AlN (aluminum nitride) (#186), ordered alloy formed by replacing 1 out of every 8 N atoms with S, B4 parent lattice, cell formula Al₈N₇S, cell symmetry P3m1, total charge 0, tensile axis [0001], uniaxial stress conditions | DFT-PBEsol (remark: not checked against measurements; earlier instabilities weren't tested) | theoretical tensile strength, taken at the first true-stress peak 29.6 GPa | ε_eng at peak tensile stress 13.1 % | relative change in ideal tensile strength (ITS) compared with the undoped material -28.0 %
Si (#227), ordered alloy formed by replacing 1 out of every 2 Si atoms with Ge, F-43m SiGe cell, zero net charge, [111] tensile loading, transverse and shear stresses relaxed | DFT-PBEsol (remark: not checked against measurements; earlier instabilities weren't tested) | theoretical tensile strength, taken at the first true-stress peak 16.9 GPa | ε_eng at peak tensile stress 17.5 % | relative change in ideal tensile strength (ITS) compared with the undoped material -16.3 %
Mo (#229), stretched along [111] with all other stress components relaxed to a constant 4 GPa hydrostatic pressure, stress and strain in excess of their hydrostatic values | DFT-PBEsol (remark: not checked against measurements) | theoretical tensile strength, taken at the first true-stress peak 33.7 GPa | ε_eng at peak tensile stress 22.5 %
GaAs (gallium arsenide) (#216), ordered alloy formed by replacing 1 out of every 8 As atoms with P, F-43m Ga₈As₇P cell, zero net charge, [111] tensile loading, transverse and shear stresses relaxed | DFT (r2SCAN) (remark: not checked against measurements; earlier instabilities weren't tested) | theoretical tensile strength, taken at the first true-stress peak 13.4 GPa | ε_eng at peak tensile stress 15 % | relative change in ideal tensile strength (ITS) compared with the undoped material 1.9 %